Crystal; Symmetry; Case; Functional; Result
Fe2Co3Au3; Pmmm, No. 47; external pressure of 4 GPa; EAM (force field); volume 13.1 A^3/atom
InGaAl2Se6; R3; -; PBE; "ρ 5.198 g/cc; mean nearest-neighbour (NN) spacing 2.559 Å; lattice parameter a 6.625 Å; lattice parameter c 17.96 Å; Se-site bond distance averaged over the first neighbor shell 2.628 Å"